DFT results

Calculations on the Ni_Si defect in β-SiC (3C polytype, charge 0, spin 1, about Cs symmetry, nucleus: C with 3 Si at 1.86 to 1.87 Å and 1 Ni at 1.96 Å, 1.96 Å from the atom with the most spin, mean of 2 alike) with PBEsol on HSE06 geometries yield an isotropic ¹³C hyperfine coupling constant of 16.6 MHz, a ¹³C anisotropic hyperfine parameter b (A∥ = a + 2b) of 9.61 MHz and an atomic spin population (Voronoi partitioning) of 0.227 electrons.